With ωB97M-V//ωB97X-D3(BJ), we obtain for the gas-phase dissociative electron attachment e⁻ + CoCp(OH2) → CoCp⁻ + H2O (remark: not checked against measurements; a structure keeps a stray imaginary mode) a thermodynamic threshold (T = 0 K) of 0.15 eV.
With r2SCAN with HSE06 band edges, we obtain for Sn on Ga's site in zinc-blende GaP (F-43m) (in the growth that favours it most, with chemical potentials relative to the elements of 0 eV for Sn and -0.94 eV for Ga) (remark: not checked against measurements) a defect formation energy at the valence band maximum (q = +1) of -0.65 eV, a defect formation energy at the valence band maximum (q = -1) of 3.71 eV and a formation energy for EF in the middle of the band gap of 0.48 eV.
With DFT-PBEsol, we obtain for the tungsten-containing [11̄0] symmetric tilt boundary Σ11(113) in bcc molybdenum (1.01 at/nm² of solute) (remark: the same calculation in r2SCAN missed its lab check; the solute's site lies off the boundary plane) a solute segregation energy from its most stable site in bulk Mo to the most favourable segregation site (negative for exothermic segregation) of 0.01 eV.
With DFT (r2SCAN), we obtain for an O atom (bonded to 4 Zn; 3.28 Å from the defect) at an O vacancy (charge +2; the missing O was bonded to 4 Zn; nearest metals Zn at 2.4 Å, Zn at 2.5 Å, Zn at 2.6 Å, Zn at 2.6 Å and Zn at 3.3 Å) in a-In-Zn-O (cation ratio In:Zn = 1:3) (remark: such values missed their lab check; a learned potential made the glass; includes a lasting rearrangement of the glass) a nuclear quadrupole coupling constant C_Q of ¹⁷O of 2.24 MHz and a quadrupolar asymmetry parameter ηQ of 0.76.
With transition-state theory on HSE06-D3(BJ)//r2SCAN+rVV10, we obtain for isopropoxodimethylaluminium adsorbed on a full inhibitor layer of (dimethylamino)trimethylsilane (bound by SiMe3(NMe2) + H* → SiC3H9* + C2H7N; 2.8 per nm²), less one molecule per cell, on a-SiO₂ (4.1 OH/nm²) (surface cell area 1.45 nm²) (remark: not checked against measurements; one patch of a glass that a learned potential made; the slab has a lower form; with estimated vibrations) an Arrhenius activation energy for molecular desorption (250 °C) of 1.09 eV, a lg(k_des/s⁻¹), molecular desorption, T = 150 °C of 7.0, a lg(k_des/s⁻¹), molecular desorption, T = 250 °C of 9.5 and a lg(k_des/s⁻¹), molecular desorption, T = 350 °C of 11.2.
Calculations on Si3Ge (P-4m2) with As on 3.12% of the Ge sites (3.8×10²⁰ cm⁻³) (ordered alloy, periodic array of neutral dopants, at the undoped r2SCAN lattice) with DFT (r2SCAN) (remark: not checked against measurements) yield a SOC correction to EF − EC in a rigid-band model of the pristine host at equal electron density of -0.001 eV.
Calculations on the aqueous conversion of [Co(CH2N5)(H2O)5]²⁺ (octahedral, quintet, ligand bound by 1 ring N) to [Co(CH3N5)(OH)(H2O)4]²⁺ (octahedral, singlet, ligand bound by 1 ring N, protonated at ring N) (balanced by liquid water; ligand, in any protonation state: 5-aminotetrazolate) with ωB97M-V/SMD//B3LYP-D4 with no outer waters (remark: not checked against measurements; a ligand is largely a radical, so the oxidation state is only formal) yield a standard-state Gibbs free energy change (25 °C) of 42.6 kJ/mol.
Calculations on an O atom (bonded to 1 Ga and 2 Zn at 1.77 to 1.90 Å) in low-density non-crystalline InGaZnO₄ (mass density 4.75 g/cm³) (melt-quench model no. 3, without defects) with LAK on r2SCAN geometries (remark: such values missed their lab check; a learned potential made the glass) yield a nuclear quadrupole coupling constant C_Q of ¹⁷O of 4.33 MHz.